{"compound": "Sr3RuSb3", "space_group": "P3m1", "method": "r2SCAN", "mass density [g/cm3]": 5.00, "E_compound − E_competing phases [meV per atom]": 82, "cohesive energy of the solid [eV per atom]": 3.68, "N(EF) [per eV per atom]": 0.17}
{"compound": "Zr₂GeN₄", "space_group": "Pnma, No. 62", "method": "r2SCAN", "mass density [g/cm3]": 5.78, "E_compound − E_competing phases [meV per atom]": 44, "cohesive energy of the solid [eV per atom]": 6.13}
{"compound": "CaMgPb", "space_group": "P4/nmm", "system": "(001) surface", "method": "r2SCAN", "surface energy [J m⁻²]": 0.45}
{"compound": "GaMn₃SiTe₆", "space_group": "P31c, No. 159", "method": "r2SCAN", "K0 [GPa]": 37}